C9H7P3 [#2] by PBE0 => theoretical smallest direct gap 2.351 eV
MgSn3O4 [#99] by r²SCAN+rVV10 => energy of formation -1.7 eV/atom
BaBiS3 [Pm-3m] by HSE12 => bulk modulus 58 GPa
YRh2InGe [#129] by SevenNet-0 (machine-learned potential) => shear modulus (Hill average) 10.64 GPa, Young's modulus (Hill average) 31.03 GPa, elastic constant C11 130.6 GPa, elastic constant C12 117.3 GPa, elastic constant C13 113.1 GPa, elastic constant C33 185.2 GPa
La8Al2Sb2SeS3 [C2/m] by DFT (PBEsol) => density of states within about 0.4 eV of the Fermi level 0.614 states/eV per atom
EuCuAs [#109] by r2SCAN meta-GGA => volume 21 Å³/atom
SnSe2 [#166] by DFT-LDA => density of states within about 0.2 eV of the Fermi level 0.240 states/eV per atom, mean Fermi velocity 3.166 10⁵ m/s, shear modulus (Hill average) 16.38 GPa, Young's modulus (Hill average) 42.09 GPa, elastic constant C11 103.3 GPa, elastic constant C12 32.03 GPa
C6H2Ga2Cl2O4 [#2], [100] axis strained uniaxially by +1.6% by rVV10 => energy relative to the unstrained cell 0.081 meV/atom, uniaxial stress, positive in tension 0.131 GPa
SiSe [C2/m] by r²SCAN+rVV10 => density of states within about 0.2 eV of the Fermi level 0.034 states/eV per atom
SrRu2Sn2 [#139] by r2SCAN meta-GGA => volume 23 Å³/atom
NbV3Mo2Si2 [#25], [010] axis strained uniaxially by +1% by HISS => volume 14 Å³/atom
BaBi2HfO6 [#146], +2.25% shear, axes [0001] and [1-100] by DFT (PBEsol) (remark: doubtful) => hole mass (harmonic mean over directions) 1.788 m_e